4H-CSi in P6₃mc, hexagonal, W incorporated on the Si sublattice, 1×10²⁰ cm⁻³ neutral defects on silicon k sites in 4H, 2 unpaired spins each; PBEsol (partly with r2SCAN force constants) + T-matrix and Boltzmann transport (remark: the same calculation in r2SCAN missed its lab check; leaves out scattering by the defect's spin or reorientation; from a small supercell, whose images affect the defect strongly); mean phonon-defect scattering rate (2 THz): 14 ns⁻¹; mean phonon-defect scattering rate (3 THz): 240 ns⁻¹; mean phonon-defect scattering rate (4 THz): 210 ns⁻¹; mean phonon-defect scattering rate (6 THz): 60 ns⁻¹; mean phonon-defect scattering rate (8 THz): 82 ns⁻¹; mean phonon-defect scattering rate (12 THz): 85 ns⁻¹